formula, symmetry, case, functional, remark, surface energy [J/m²]
AuAg7P8N16(100) surface, "P-4, no. 81", -, r²SCAN, may be polar, 1.27
La5Ge3C, P63/mcm, (30-31) surface, r²SCAN, perhaps lowered by a distortion, 0.83
Sn7Sr16TeO32(001) surface, "P2/m, no. 10", -, r²SCAN, -, 0.84
YAlO3, R-3c, (02-21) surface, r²SCAN, -, 1.65
Al4CaSiN6(101) surface, "P21, no. 4", -, r²SCAN, -, 1.77
InNaTe(110) surface, "Cmcm, no. 63", -, r²SCAN, -, 0.34
B4O3N2(001) surface, "Cm, no. 8", -, r²SCAN, -, 0.06
CuCaGe3(111) surface, "Pm-3n, no. 223", -, r²SCAN, perhaps lowered by a distortion, 0.52
InAl4P5, Cmc21, (110) surface, r²SCAN, -, 0.87
InAuZn14S16(213) surface, "I-42m, no. 121", -, r²SCAN, -, 0.71
Lu2C(01-13) surface, "P-3m1, no. 164", -, r²SCAN, -, 1.13
Al2CS(100) surface, "P-4m2, no. 115", -, r²SCAN, -, 1.42
LaY3Hf2Ta2N10, Pm, (031) surface, r²SCAN, may be polar, 1.79
TaK3Te4(310) surface, "I-43m, no. 217", -, r2SCAN+rVV10, -, 0.36
Sr2MgTeO6, I4/m, (114) surface, r²SCAN, -, 1.46
ThInCa2Te4(100) surface, "I4/mmm, no. 139", -, r2SCAN+rVV10, -, 0.46
SnSiI8, P213, (221) surface, r2SCAN+rVV10, -, 0.12
Sc2CoAsI2(0001) surface, "P3m1, no. 156", NM calculation, r2SCAN+rVV10, -, 0.13
L12 Rh3V(110) surface, -, -, r²SCAN, -, 2.82
In4Mg3(3-2-12) surface, "R-3, no. 148", -, r2SCAN+rVV10, -, 0.54
pyrochlore yttrium digermanate(110) surface, -, -, r²SCAN, -, 1.33
Tc2SmSi2(116) surface, "I4/mmm, no. 139", -, r²SCAN, -, 1.79
Bi2Ir(11-1) surface, "P21/c, no. 14", -, r²SCAN, -, 0.91
Au11AgCu10Pd2(103) surface, "P4mm, no. 99", -, r²SCAN, -, 1.16